DFT results

With PET-OMAD-S (machine-learned potential), we obtain for AlInSc4BN7 in Cm (remark: doubtful: the cell and its end members may not have kept one structure) a ΔE_mix vs. Cm Sc4InAl2N7 and Cm Sc4InB2N7 of 81.52 meV atom⁻¹.